First-principles data

We ran LDA on Al<sub>2</sub>Cu<sub>9</sub>Ru (P-3m1, trigonal) and found that its N(E) within ~0.4 eV of E<sub>F</sub> is 0.478 states/eV per atom.